Compound  Space group  Functional  Remark  Highest zone-center phonon frequency [cm⁻¹]
Hf2LaNaO6  Cmmm, no. 65  MACE-MPA-0 (machine-learned potential)  without LO-TO splitting  771